DFT results

According to hybrid DFT (HSE06), K₃Al₁₁O₁₈ in C2, monoclinic has a calculated E_gap of 5.0 eV. At the r2SCAN, initial state alone level, 2H-BaNiO₃ (element: O) shows a mean initial-state EB(O 1s) of 527.48 eV and a range of initial-state O 1s binding energies across sites of 0.00 eV. According to DFT (r2SCAN), Hᵢ in Ru₃OsSi₄ in Im3̄m, cubic has a H binding energy (one added atom) of -1.90 eV, a ΔV on adding one H atom of 3.9 Å^3 and a total magnetic moment of the cell with one extra H atom relative to the pristine cell of 0.00 μB. At the DFT (r2SCAN) level, the (010) surface of FeRuIrGe in P21/m shows a specific surface energy of 1.8 J m⁻². At the r2SCAN+rVV10 level, CsSe4S5 in P-1 shows a density of 3.29 g/cm^3, an energy relative to competing phases of 72 meV/atom and a cohesive energy per atom of 2.90 eV atom⁻¹. At the DFT (r2SCAN) level, chalcopyrite CuBSe2 in I-42d shows a calculated E_gap of 1.7 eV. At the r2SCAN+rVV10 level, the (001) surface of Hg3Cd8MoTe8Se4 in Cm (remark: perhaps lowered by a distortion) shows a specific surface energy of 0.4 J m⁻². According to DFT (r2SCAN), Vac_V× in CsVO₃ in Pbcm, orthorhombic (V-rich conditions) has an E_form of 11.2 eV. At the r2SCAN+rVV10 level, the (110) surface of Sr4ThO4N in I4/mmm shows a specific surface energy of 0.7 J m⁻². According to HSE06 with spin-orbit coupling, ordered Mg₀.₂₅Cd₀.₇₅Te in I4̄2m, tetragonal has a HSE06 direct–fundamental gap difference including SOC of 0.00 eV and a spin–orbit lowering of the HSE06 gap Eg of 0.30 eV. According to DFT (r2SCAN), Hf₃Zr₂Hg₂C₂N₂(0001) in R3̄m, rhombohedral has a specific surface energy of 0.9 J m⁻². At the DFT (r2SCAN) level, the (511) surface of ZrGa2 in Cmmm shows a specific surface energy of 1.5 J m⁻². At the r2SCAN+rVV10 level, AgCuBeSiTe₄(110) in I4̄, tetragonal shows a specific surface energy of 0.6 J m⁻². At the r2SCAN+rVV10 level, CsAgTe in P1̄, triclinic shows a net spin moment of 0.0 μ_B/atom. At the r2SCAN+U level, Ag6Mo2O9 in R-3m shows a density of 6.34 g/cm^3. At the DFT (r2SCAN) level, MoHg₇As₇P₆ in R3, rhombohedral shows a maximum on-site magnetic moment of 2.06 μB, a magnetization of 0.00 T and a magnetic energy difference ΔE = E_other − EFM (lowest-energy other order) of -4 meV per magnetic atom. According to DFT (r2SCAN), Y₂Rh₂Si(111̄) in C2/c, monoclinic (remark: on (11−1), C next to Rh and Y, H to Rh) has an activation barrier Ea for CH₄(ads) dissociation calculated with the r2SCAN functional of 0.88 eV, a r2SCAN CH₄(g) dissociative chemisorption barrier of 0.66 eV and an ETS for CH₄ dissociation in r2SCAN of 0.66 eV. According to PBE0, YBiO2Cl2 in Pmm2 has a ΔEf of -2.3 eV atom⁻¹. According to DFT (r2SCAN), Ti₅Al₇(201) in C2/m, monoclinic has a specific surface energy of 1.7 J m⁻². At the r2SCAN+rVV10 level, K₂Zn(N₃)N in Pbam, orthorhombic shows a ⟨γ⟩_Wulff of 0.31 J m⁻², a Wulff area fraction of the main facet family of 35 %, a Wulff shape flatness of 1.36, an elongation of the crystal's equilibrium form of 1.06, a particle sphericity from the Wulff construction of 0.86 and a nanoparticle formation energy (size 5 nm) of -0.088 eV atom⁻¹. At the DFT (r2SCAN) level, LaCo9Si4 in I4/mcm shows a modulus of rigidity of 78 GPa and an elastic modulus of 207 GPa. At the DFT (r2SCAN) level, Pt₂Zn in I4/mmm, tetragonal shows a ΔEf of -0.4 eV atom⁻¹. At the the study of adsorption in HSE06 (starting from r2SCAN+rVV10's structures) level, KBe₆I₁₃(43̄1̄1) in R3̄, rhombohedral shows a ΔE_ads(CO) at the HSE06 level of -0.73 eV. According to hybrid DFT (HSE06), CNAS (Ca₃Al₃NbSi₂O₁₄) has a ΔEf of -3.1 eV atom⁻¹.